Calculated properties

crystal; functional; remark; result
film of In(110) on YPt2(100); r2SCAN+rVV10; -; "interface separation energy 2.65 J/m^2; shortest interatomic distance across the interface 2.64 angstrom; contact potential difference Φ(In) − Φ(YPt2) 0.110 eV"
Mo(110)/fluorite-type CaF2(111); r2SCAN+rVV10; this method failed a lab check: a work of adhesion's change between two substrates; "work of interfacial separation per unit area 0.570 J/m^2; W_adh (upper limit 2 × metal surface energy) 0.567 J/m^2; Young's contact angle 146 °"